- Ho9VRe3Pb (space group P63/mmc): DFT (PBE) lattice parameter a 9.812 angstrom, cell parameter along the c axis 8.363 angstrom
- monoclinic CuIn2Sn2 (space group C2/c), uniaxial [010] strain of -4.5%: MACE-MPA-0 (machine-learned potential) volume 23.8 Å^3/atom
- hexagonal NbP (space group P-6m2): DFT (PBEsol) mass per unit volume 6.608 g cm⁻³, average nearest-neighbor distance 2.523 angstrom, lattice parameter a 3.291 angstrom, cell parameter along the c axis 3.319 angstrom, average distance from the Nb site to its 6 nearest neighbors 2.523 angstrom; vs measured: NbP (β, I41md): density = 6.54 g/cm³ (X-ray)
- tetragonal BaSrRuO4 (space group I4mm), +2% (001) biaxial strain, out-of-plane dimension fixed: DFT (PBEsol) calculated energy band gap 0.00 eV
- PbO, free-standing 2D crystal, uniaxial strain ε_xx = +1%, x ∥ shortest lattice vector: r2SCAN meta-GGA CBM depth below vacuum 1.86 eV
- rhombohedral CaSc2FeO6 (space group R-3): MACE-MPA-0 (machine-learned potential) volume 12.8 Å^3/atom
- tetragonal SiGe (space group I-4m2): DFT (PBE) lattice parameter a 5.013 angstrom, cell parameter along the c axis 2.746 angstrom, mass per unit volume 4.847 g cm⁻³, average nearest-neighbor distance 2.599 angstrom, smallest separation between any silicon atom and another atom 2.599 angstrom
- tetragonal Al3Cu (space group I4/mmm): PBE+D3(BJ) (remark: without LO-TO splitting) highest-frequency Γ mode without LO–TO splitting 352 cm^-1